Calculated properties

formula & system & method & remark & E$_{ad}$ (negative values indicate attraction to the surface) [eV] \\
\hline
MeNH2 adsorbed on bare Si(100), with buckled dimers (p(2×2)) & associative (non-dissociative) adsorption at 0.85 nm⁻² & RPA@PBEsol//r2SCAN+rVV10 & the same calculation in CCSD(T)-corrected RPA+rSE missed its lab check & -1.74 \\